Calculated properties

| crystal | symmetry | system | theory | result |
|---|---|---|---|---|
| Ba3Ca4H12BrCl | P-6 | point defect Na_Ca | the study of a defect (r2SCAN, against HSE06's band edges) | dopant formation energy at mid-gap 1.48 eV |
| FeNiSi4 | P4/mmm | - | r2SCAN | average volume per atom 12.6 Å^3/atom |
| ZrMnZn4 | F-43m | - | r2SCAN | average volume per atom 15.1 Å^3/atom |
| HfZr4Ge3 | I4/mcm | - | PBEsol | average volume per atom 18.9 Å^3/atom |
| SrCa2Te2I2 | R-3m | point defect Sb_Te | the study of a defect (r2SCAN+rVV10, along one configuration coordinate) | width of the acceptor-related luminescence band at room temperature 0.36 eV; Huang-Rhys factor of the defect 22.0 |
| Cs4ZnSe3 | P-1 | point defect V_Zn[0] | r2SCAN+rVV10 | vacancy-induced change in total magnetic moment 0.00 μB |
| zinc tin phosphide (ZnSnP2) | Pmc2_1 | - | r2SCAN | average volume per atom 22.6 Å^3/atom |
| Li2IrGe | F-43m | - | PBEsol | heat of formation -0.43 eV per atom |
| NiCu16ZnGe6 (010) | Pm | spin-unpolarized | r2SCAN | surface formation energy 1.08 J/m² |
| CaBiN | Pbcm | - | r2SCAN+rVV10 | shear modulus 23 GPa; elastic modulus (E) 58 GPa |
| Ti2TcBe (001) | P4/mmm | - | r2SCAN | surface formation energy 2.25 J/m² |
| KLa3Pd2Te3 | P-3m1 | - | r2SCAN+rVV10 | heat of formation -1.41 eV per atom |
| CaNi2Zn3 (21-30) | P6/mmm | spin-unpolarized | r2SCAN | E_vac − EF 3.39 eV |
| Cu3Au4Al7O14 | R-3m | - | r2SCAN | bulk elastic modulus 193 GPa |
| ZnAuF7 | Pmma | - | r2SCAN+rVV10 | calculated density 5.23 g/cm³; energy above the convex hull of competing phases 27 meV/atom; cohesive energy Ec 2.80 eV per atom |
| Ba6La3Cu6Ta3O25 | Pmmm | point defect V_O[0], O-rich | r2SCAN | formation energy E_f 0.50 eV |